r2SCAN shifted to the HSE06 gap run on KTi(CO3)(PO4) (P21, No. 4) finished: refractive index extrapolated to infinite wavelength = 1.71, ε∞ = 2.91, refractive index n (λ = 589 nm) = 1.74, long-wavelength birefringence = 0.125, Δn at 589 nm = 0.133, constringence = 28
r2SCAN shifted to the HSE06 gap run on potassium silver neptunium oxide K2AgNpO6 (I4/mmm, No. 139) (remark: Its Ag is formally divalent, but has no moment here. Opposed spins weren't tried, and may lie lower and have a far wider gap, so this state and its values may be false) finished: refractive index extrapolated to infinite wavelength = 2.56, ε∞ = 6.58, refractive index n (λ = 589 nm) = 3.40, long-wavelength birefringence = 0.761, Δn at 589 nm = 1.747, direct absorption edge (α = 1 μm⁻¹) = 2.11 eV